{"compound": "Zr3In2Al", "space_group": "P4/mmm", "method": "r2SCAN+SOC", "electronic DOS in a window of about ±0.2 eV centered on the Fermi energy [states/eV per atom]": 0.626}
{"compound": "Y3Sc7", "space_group": "C2/m", "system": "(010) facet, 4.7 Å thick film", "method": "DFT-r2SCAN", "electronic DOS in a window of about ±0.2 eV centered on the Fermi energy [states/eV per atom]": 2.728}
{"compound": "Ti2NbSb", "system": "slab model of the (110) surface, slab thickness of about 10 Å, indexed in the ordered cell, Sb atoms nearest the surface replaced with P", "method": "DFT-HSE06", "electronic DOS in a window of about ±0.2 eV centered on the Fermi energy [states/eV per atom]": 0.607}
{"compound": "Zr2FeIn", "system": "slab model of the (110) surface, slab thickness of about 9 Å, indexed in the ordered cell, In atoms nearest the surface replaced with Sn", "method": "DFT-PBEsol", "electronic DOS in a window of about ±0.2 eV centered on the Fermi energy [states/eV per atom]": 0.670}
{"compound": "Ta6Ru5Rh", "space_group": "C2/m", "system": "(100) surface, 12.5 Å film", "method": "DFT-PBEsol", "electronic DOS in a window of about ±0.2 eV centered on the Fermi energy [states/eV per atom]": 0.911}
{"compound": "SrPt2In3", "space_group": "Cmcm", "system": "(110) facet, 13.5 Å thick film", "method": "SG4", "electronic DOS in a window of about ±0.2 eV centered on the Fermi energy [states/eV per atom]": 0.515}
{"compound": "ScRhPtZn", "space_group": "F-43m", "system": "(110) facet, 6.6 Å thick film", "method": "DFT-r2SCAN", "electronic DOS in a window of about ±0.2 eV centered on the Fermi energy [states/eV per atom]": 0.349}
{"compound": "HfZr4C4", "space_group": "I4/m", "system": "(101) facet, 11.8 Å thick film", "method": "DFT-PBEsol", "electronic DOS in a window of about ±0.2 eV centered on the Fermi energy [states/eV per atom]": 0.382}
{"compound": "CaNbB4", "space_group": "P6/mmm", "system": "(11-20) surface, 4.6 Å film", "method": "DFT-PBEsol", "remark": "doubtful", "electronic DOS in a window of about ±0.2 eV centered on the Fermi energy [states/eV per atom]": 0.302}
{"compound": "ErCo2Si2", "space_group": "I4/mmm", "method": "DFT-r2SCAN", "electronic DOS in a window of about ±0.2 eV centered on the Fermi energy [states/eV per atom]": 1.391, "degree of spin polarisation around E_F [%]": -73.75, "maximum site-projected spin moment [μB]": 2.668}
{"compound": "Fe2Ge", "system": "slab model of the (10-10) surface, ~11 Å thick, outermost Fe replaced by Ni", "method": "DFT-HSE06", "electronic DOS in a window of about ±0.2 eV centered on the Fermi energy [states/eV per atom]": 0.304, "degree of spin polarisation around E_F [%]": 12.96, "maximum site-projected spin moment [μB]": 3.117}
{"compound": "YNbSi", "space_group": "I4/mmm", "system": "(100) facet, 7.9 Å thick film", "method": "DFT-HSE06", "electronic DOS in a window of about ±0.2 eV centered on the Fermi energy [states/eV per atom]": 0.922}
{"compound": "CaMg5Cu2", "space_group": "Immm", "system": "(010) facet, 12.3 Å thick film", "method": "DFT-PBEsol", "remark": "doubtful", "electronic DOS in a window of about ±0.2 eV centered on the Fermi energy [states/eV per atom]": 0.594}
{"compound": "Sc5Co4Pd", "space_group": "P4/mmm", "method": "DFT-HSE06", "electronic DOS in a window of about ±0.2 eV centered on the Fermi energy [states/eV per atom]": 0.331}
{"compound": "Hf4MoPd", "space_group": "P4/mmm", "system": "(110) facet, 11.7 Å thick film", "method": "r2SCAN+D3(BJ)", "electronic DOS in a window of about ±0.2 eV centered on the Fermi energy [states/eV per atom]": 1.103}
{"compound": "ZrTiMo2C4", "space_group": "C2/m", "system": "(010) surface, 6.2 Å film", "method": "HISS", "electronic DOS in a window of about ±0.2 eV centered on the Fermi energy [states/eV per atom]": 0.337}
{"compound": "L12 VIr3", "system": "(311) facet, 5.7 Å thick film", "method": "DFT-r2SCAN", "electronic DOS in a window of about ±0.2 eV centered on the Fermi energy [states/eV per atom]": 1.114}
{"compound": "Ag4Al5", "space_group": "I4/mmm", "system": "(100) facet, 8.6 Å thick film", "method": "DFT-HSE06", "remark": "doubtful", "electronic DOS in a window of about ±0.2 eV centered on the Fermi energy [states/eV per atom]": 0.262}
{"compound": "RhCu", "space_group": "I41/amd", "system": "(110) facet, 11.7 Å thick film", "method": "DFT (LDA)", "electronic DOS in a window of about ±0.2 eV centered on the Fermi energy [states/eV per atom]": 1.371}
{"compound": "TiCo3", "space_group": "P63/mmc", "system": "(10-10) facet, 10.9 Å thick film", "method": "DFT-PBEsol", "electronic DOS in a window of about ±0.2 eV centered on the Fermi energy [states/eV per atom]": 1.200, "degree of spin polarisation around E_F [%]": -58.47, "maximum site-projected spin moment [μB]": 1.389}
{"compound": "CrPtNi3", "space_group": "C2/m", "system": "(100) facet, 12.7 Å thick film", "method": "WC", "electronic DOS in a window of about ±0.2 eV centered on the Fermi energy [states/eV per atom]": 1.586}
{"compound": "Zr3MnAl3Si2", "space_group": "P-62m", "system": "(10-10) facet, 11.4 Å thick film", "method": "DFT-r2SCAN", "electronic DOS in a window of about ±0.2 eV centered on the Fermi energy [states/eV per atom]": 0.400}
{"compound": "Zr2NbPd", "space_group": "P4/mmm", "method": "v2-sregTM", "electronic DOS in a window of about ±0.2 eV centered on the Fermi energy [states/eV per atom]": 0.823, "average Fermi velocity [10⁵ m/s]": 3.657}
{"compound": "AgCu", "space_group": "R-3m", "method": "DFT-PBEsol", "electronic DOS in a window of about ±0.2 eV centered on the Fermi energy [states/eV per atom]": 0.284, "average Fermi velocity [10⁵ m/s]": 12.21}
{"compound": "triiron aluminide (Fe3Al)", "space_group": "P63/mmc", "system": "(10-10) facet, 8.8 Å thick film", "method": "MGGAC", "electronic DOS in a window of about ±0.2 eV centered on the Fermi energy [states/eV per atom]": 0.550, "degree of spin polarisation around E_F [%]": -44.27, "maximum site-projected spin moment [μB]": 2.916}
{"compound": "WSi2C3", "space_group": "Imm2", "system": "(010) facet, 9.6 Å thick film", "method": "DFT-PBEsol", "electronic DOS in a window of about ±0.2 eV centered on the Fermi energy [states/eV per atom]": 0.277}
{"compound": "AuInBi", "space_group": "P63mc", "method": "rMS-RPBEl", "electronic DOS in a window of about ±0.2 eV centered on the Fermi energy [states/eV per atom]": 0.447}
{"compound": "La4PdAg3", "space_group": "P4/mmm", "system": "(110) facet, 7.9 Å thick film", "method": "DFT-HSE06", "electronic DOS in a window of about ±0.2 eV centered on the Fermi energy [states/eV per atom]": 0.764}
{"compound": "MgZr3Co2", "space_group": "P4/mmm", "system": "(110) facet, 8.6 Å thick film", "method": "DFT (LDA)", "electronic DOS in a window of about ±0.2 eV centered on the Fermi energy [states/eV per atom]": 1.060, "maximum site-projected spin moment [μB]": 0.001}
{"compound": "TaPt2Ni", "space_group": "Pmmn", "system": "(100) surface, 4.4 Å film", "method": "r2SCAN+rVV10", "electronic DOS in a window of about ±0.2 eV centered on the Fermi energy [states/eV per atom]": 0.894}
{"compound": "V-phase Sc2AlSi2", "method": "DFT-r2SCAN", "electronic DOS in a window of about ±0.2 eV centered on the Fermi energy [states/eV per atom]": 0.303}
{"compound": "PdAuSnSb", "system": "slab model of the (11-20) surface, roughly 8 angstroms thick", "method": "DFT-r2SCAN", "electronic DOS in a window of about ±0.2 eV centered on the Fermi energy [states/eV per atom]": 0.416}